DFT results

[DFT (r2SCAN)] amorphous InGaZnO4 (cooled at 270 K/ps), O atom (bonded to 2 In, 1 Ga and 1 Zn; to 1 In, 1 Ga and 1 Zn without the defect; 3.74 Å from the defect) at an O vacancy holding two H (charge +2; as one H on metal and a hydroxyl; the missing O was bonded to 3 Zn; nearest metals Zn at 1.8 Å, Zn at 2.2 Å, Zn at 2.5 Å, Zn at 3.2 Å and In at 3.7 Å) (remark: such values missed their lab check; a learned potential made the glass): quadrupole coupling C_Q of ¹⁷O = 1.87 MHz, field-gradient asymmetry η = 0.15